Simulation summary

According to PBEsol ΔSCF on r²SCAN+rVV10 geometries, a surface Mg atom (bonded to 5 O, and to F of the adsorbate; 0.1 Å above the adsorbate-free surface's top heavy atom) beside reacted NF3 (split into FN (on Mg and O) and 2 × F (on Mg)) on bare, unpassivated (100) MgO (adsorbate coverage of 0.71 per nm²) (remark: its lab check passed, but had no case like this; its calibration, in a metal, may not carry over; other products may be lower) has a Mg 2p3/2 BE (vs. E_vac of the adsorbate-free surface, one-point calibration to experiment) of 53.98 eV.